{"compound": "Ge(111), with one H on each top Ge atom", "system": "ordered monolayer of the alkene C12H7F17 (Ge-H* + R-CH=CH2 → Ge-CH2CH2R*, R = 1H,1H,2H,2H-perfluorodecyl), 3.61 molecules per nm², 2 per cell", "method": "rev-vdW-DF2", "number of gauche defects in the tails [per cell]": 0, "number of adsorbate–surface bonds averaged over the molecules [per molecule]": 1, "average adsorbate–substrate bond length d(C–Ge) [Å]": 2.00}
{"compound": "clean Rh(111)", "system": "ordered monolayer of the phosphonic acid C4H11O3P (R-PO(OH)2 → RPO3* + H2, R = butyl), 4.6 molecules/nm², 2 per cell", "method": "rev-vdW-DF2", "number of gauche defects in the tails [per cell]": 0, "number of adsorbate–surface bonds averaged over the molecules [per molecule]": 3, "average adsorbate–substrate bond length d(O–Rh) [Å]": 2.03}
{"compound": "bare (110) surface of RuO2", "system": "ordered monolayer of the thiol C18H38S (R-SH → RS* + H*, R = octadecyl, H* on a surface anion), 3.4 molecules/nm², 2 per cell", "method": "rev-vdW-DF2", "remark": "r2SCAN+rVV10's magnetism here may be an artefact; without spin, though the layer may be magnetic", "number of gauche defects in the tails [per cell]": 0, "number of adsorbate–surface bonds averaged over the molecules [per molecule]": 1, "average adsorbate–substrate bond length d(S–Ru) [Å]": 2.31}
{"compound": "bare Ag(111)", "system": "ordered monolayer of the carboxylic acid C13H23F3O2 (R-COOH → RCOO* + ½ H2, R = 12,12,12-trifluorododecyl), 4.63 molecules per nm², 1 per cell", "method": "rev-vdW-DF2", "number of gauche defects in the tails [per cell]": 0, "number of adsorbate–surface bonds averaged over the molecules [per molecule]": 3, "average adsorbate–substrate bond length d(O–Ag) [Å]": 2.36}
{"compound": "bare CoSi2(111), ending in a Si-Co-Si trilayer", "system": "ordered monolayer of the carboxylic acid C19H38O2 (R-COOH → RCOO* + ½ H2, R = octadecyl), 4.1 molecules/nm², 2 per cell", "method": "rev-vdW-DF2", "number of gauche defects in the tails [per cell]": 0, "number of adsorbate–surface bonds averaged over the molecules [per molecule]": 2, "average adsorbate–substrate bond length d(O–Si) [Å]": 1.84, "O_ads–Co_surf bond distance [Å]": 2.00}
{"compound": "uncoated beta-Ga2O3(010)", "system": "ordered monolayer of the phosphonic acid C18H39O3P (R-PO(OH)2 → RPO3H* + H*, R = octadecyl, H* on a surface anion), 2.91 molecules/nm², 2 per cell", "method": "rev-vdW-DF2", "remark": "protons moved, so the layer isn't quite the equation's product; includes a rearrangement of the surface", "number of gauche defects in the tails [per cell]": 0, "number of adsorbate–surface bonds averaged over the molecules [per molecule]": 2.5, "average adsorbate–substrate bond length d(O–Ga) [Å]": 2.00}
{"compound": "clean Ni(111)", "system": "ordered monolayer of the phosphonic acid C8H19O3P (R-PO(OH)2 → RPO3* + H2, R = octyl), 3.85 molecules/nm², 1 per cell", "method": "rev-vdW-DF2", "number of gauche defects in the tails [per cell]": 0, "number of adsorbate–surface bonds averaged over the molecules [per molecule]": 3, "average adsorbate–substrate bond length d(O–Ni) [Å]": 1.90}
{"compound": "clean Ir(111)", "system": "ordered monolayer of the phosphonic acid C10H6F17O3P (R-PO(OH)2 → RPO3H* + ½ H2, R = 1H,1H,2H,2H-perfluorodecyl), 2.24 molecules/nm², 1 per cell", "method": "rev-vdW-DF2", "number of gauche defects in the tails [per cell]": 0, "number of adsorbate–surface bonds averaged over the molecules [per molecule]": 2, "average adsorbate–substrate bond length d(O–Ir) [Å]": 2.12}